Crystal, Symmetry, Case, Method, Remark, Result
TaNi2Si2, I4/mmm, -, TPSS, -, density of states N(E) averaged over approximately EF ± 0.2 eV 0.475 states/eV per atom
Ta2W3V4, P-3m1, -, MACE-MPA-0 (machine-learned potential), -, polycrystalline shear modulus in the Voigt-Reuss-Hill approximation 63.92 GPa; Young's modulus E in the Hill approximation 177.3 GPa; elastic modulus C11 342.2 GPa; elastic modulus C12 214.5 GPa; elastic modulus C13 228.9 GPa; elastic modulus C33 331.1 GPa
LuInSe2, R3m, -1% biaxial strain in the (0001) plane, PBEsol, doubtful: the gap is so narrow that the bands may be crossed or inverted, computed Eg 0.1 eV
Pt4Cu, I4/mmm, -, HSE06, -, wavenumber of the lowest-lying optical phonon at the Brillouin zone centre (negative if imaginary) 58.52 cm^-1